Computed values

Task: estimate the r2SCAN result for AgCrZrS$_{4}$ in P2.
Answer: largest magnetic moment from the spin density integrated over an atomic sphere 2.74 Bohr magnetons

Task: estimate the r2SCAN+rVV10 result for C$_{3}$H$_{10}$Mn$_{2}$N$_{2}$Se$_{2}$ in Cmc2$_{1}$.
Answer: average net Bader charge per N atom -1.20 e, average net Bader charge per H atom 0.17 e, average net Bader charge per Mn atom 1.16 e, average net Bader charge per C atom 0.23 e and average net Bader charge per Se atom -1.16 e

Q: What does r2SCAN+rVV10 give for Ba$_{6}$Bi$_{2}$AsN in P2$_{1}$/c?
A: The shortest Ba–N distance is 2.79 Å, the shortest Ba–As distance is 3.17 Å and the shortest Ba–Bi distance is 3.54 Å.

Task: estimate the r2SCAN result for RhSBr in F-43m.
Answer: energy offset between the first and second valence bands 0.00 eV